Computed values

When a neutral Al-on-As antisite (next to 1 Al and 3 B) in BAl3P2As2 (P3m1) (32-atom cell, from the pure elements) is calculated with r2SCAN+D3(BJ) (remark: doubtful: it includes the strain energy of another functional's geometry), the formation energy is 2.11 eV. We ran GGA-PBEsol on neutral interstitial Li (Li<sub>i</sub>) in ordered Hf<sub>0.5</sub>Zr<sub>0.5</sub>GeO<sub>4</sub> (I-4) (24-atom cell, from the pure elements) (remark: doubtful: it includes the strain energy of another functional's geometry) and found that its formation energy is 1.03 eV.